Compound; System; Method; Remark; Result
clean InN(0001)-(2×2) with In adatoms; neutral Ga atom on In's site, 1.30 nm² surface cell; r²SCAN+rVV10; "this method missed its lab check; its electronic state is in doubt"; "segregation energy from the fifth atomic layer to an adatom's place (negative if favourable) 0.97 eV; segregation energy from the fifth atomic layer to the top atomic layer (a threefold site) (negative if favourable) 0.08 eV; segregation energy E_seg in the third atomic layer relative to the fifth (negative if favourable) 0.01 eV"
clean GaN(0001)-(2×2) with Ga adatoms; neutral Mg atom on Ga's site, 1.05 nm² surface cell; r²SCAN+rVV10; "this method missed its lab check; the polar slab has an unscreened field"; "segregation energy from the fifth atomic layer to an adatom's place (negative if favourable) 0.82 eV; segregation energy from the fifth atomic layer to the top atomic layer (a site that bears an adatom) (negative if favourable) -0.35 eV; segregation energy from the fifth atomic layer to the top atomic layer (a threefold site) (negative if favourable) -0.60 eV; segregation energy E_seg in the third atomic layer relative to the fifth (negative if favourable) -0.13 eV"
clean GaN(0001)-2×2 with Ga adatoms, strained by −3.0% in its plane; neutral Al atom on Ga's site, 0.99 nm² surface cell; RPBE//r²SCAN+rVV10; r2SCAN+rVV10 missed its lab check; "segregation energy from the fifth atomic layer to an adatom's place (negative if favourable) 2.40 eV; segregation energy from the fifth atomic layer to the top atomic layer (a site that bears an adatom) (negative if favourable) 0.62 eV; segregation energy from the fifth atomic layer to the top atomic layer (a threefold site) (negative if favourable) 0.40 eV; segregation energy E_seg in the third atomic layer relative to the fifth (negative if favourable) -0.07 eV"
clean AlN(0001)-(2×2) surface with Al adatoms; neutral In atom on Al's site, 1.00 nm² supercell; RPBE//r²SCAN+rVV10; r2SCAN+rVV10 missed its lab check; "segregation energy from the fifth atomic layer to an adatom's place (negative if favourable) -3.91 eV; segregation energy from the fifth atomic layer to the top atomic layer (a site that bears an adatom) (negative if favourable) -1.89 eV; segregation energy from the fifth atomic layer to the top atomic layer (a threefold site) (negative if favourable) -1.94 eV; segregation energy from the fifth atomic layer to the third atomic layer (negative if favourable) -0.11 eV"
clean InN(0001)-2×2 with In adatoms; neutral Mg atom on In's site, 1.30 nm² cell; r²SCAN+rVV10; "this method missed its lab check; the polar slab has an unscreened field"; "segregation energy from the fifth atomic layer to an adatom's place (negative if favourable) 1.32 eV; segregation energy from the fifth atomic layer to the top atomic layer (a threefold site) (negative if favourable) -0.49 eV; segregation energy E_seg in the third atomic layer relative to the fifth (negative if favourable) -0.21 eV"
clean GaAs(111)B-2×2; neutral C atom on As's site, 1.66 nm² cell; r²SCAN+rVV10; this method missed its lab check; "segregation energy from the fifth atomic layer to an adatom's place (negative if favourable) 0.26 eV; segregation energy from the fifth atomic layer to the top atomic layer (a site that bears an adatom) (negative if favourable) 0.11 eV; segregation energy from the fifth atomic layer to the top atomic layer (a threefold site) (negative if favourable) 0.19 eV; segregation energy E_seg in the third atomic layer relative to the fifth (negative if favourable) -0.30 eV"
clean GaAs (111)B substrate with the (2×2) surface structure; neutral Sb atom on As's site, 1.66 nm² surface cell; HSE06-D3(BJ)//r²SCAN+rVV10; r2SCAN+rVV10 missed its lab check; "segregation energy from the fifth atomic layer to an adatom's place (negative if favourable) -0.55 eV; segregation energy from the fifth atomic layer to the top atomic layer (a site that bears an adatom) (negative if favourable) -0.14 eV; segregation energy from the fifth atomic layer to the top atomic layer (a threefold site) (negative if favourable) -0.24 eV; segregation energy E_seg in the third atomic layer relative to the fifth (negative if favourable) -0.03 eV"
clean GaAs (111)B substrate with the (2×2) surface structure; neutral P atom on As's site, 1.66 nm² surface cell; rev-vdW-DF2//r²SCAN+rVV10; r2SCAN+rVV10 missed its lab check; "segregation energy from the fifth atomic layer to an adatom's place (negative if favourable) 0.33 eV; segregation energy from the fifth atomic layer to the top atomic layer (a site that bears an adatom) (negative if favourable) 0.05 eV; segregation energy from the fifth atomic layer to the top atomic layer (a threefold site) (negative if favourable) 0.20 eV; segregation energy E_seg in the third atomic layer relative to the fifth (negative if favourable) -0.07 eV"
clean GaN(0001)-(2×2) with Ga adatoms; neutral Be atom on Ga's site, 1.05 nm² surface cell; rev-vdW-DF2//r²SCAN+rVV10; "r2SCAN+rVV10 missed its lab check; the polar slab has an unscreened field"; "segregation energy from the fifth atomic layer to an adatom's place (negative if favourable) 1.92 eV; segregation energy from the fifth atomic layer to the top atomic layer (a threefold site) (negative if favourable) -0.76 eV; segregation energy E_seg in the third atomic layer relative to the fifth (negative if favourable) -0.19 eV"